Simulation summary

formula & symmetry & case & measured & functional & remark & γ_surf [J/m²] \\
\hline
zincblende GeSi & - & (211) face & - & r2SCAN & may be polar & 1.4 \\
1T-NbS2 & - & (0001) face & - & r²SCAN+D4 & - & 0.2 \\
Ti6Al2O & Fm-3m, #225 & (111) face & - & r2SCAN & - & 2.0 \\
Hf3GaSi2 & Cmcm & (103) surface & - & r2SCAN & - & 1.8 \\
KZn8GaAl10S24 & P1, #1 & (111) face & - & r2SCAN & perhaps lowered by a distortion & 0.6 \\
KCr3Ir2S8 & C2/m, #12 & (010) face & - & r2SCAN & - & 1.1 \\
SrLaAlTiO6 & P4mm, #99 & (101) face & - & r2SCAN & - & 1.5 \\
Ni17Ga6O26 & P1, #1 & (101) face & - & r²SCAN+U & may be polar & 1.4 \\
Hf5B6 & Cmmm, #65 & (010) face & - & r2SCAN & - & 2.0 \\
KNa5As2 & Immm, #71 & (001) face & - & r²SCAN+rVV10 & - & 0.3 \\
MgAlSbSe & R3m, #160 & (01-18) face & - & r²SCAN+rVV10 & - & 0.7 \\
Mg3In4Se9 & C2, #5 & (10-3) face & - & r²SCAN+rVV10 & - & 0.6 \\
GaAlSb2 & P-4m2, #115 & (113) face & - & r²SCAN+rVV10 & - & 0.8 \\
SiO2 & I-42d, #122 & (100) face & SiO2 (phase not stated): mean surface energy 0.287 J/m² (surface free energy in vacuo) & r2SCAN & may be polar & 1.7 \\
Sc2Ta3Hg2C4 & R-3m, #166 & (0001) face & - & r2SCAN & - & 0.7 \\
Ba3Pd8Hg & R3m, #160 & (0001) face, differently terminated & - & r2SCAN & - & 0.9 \\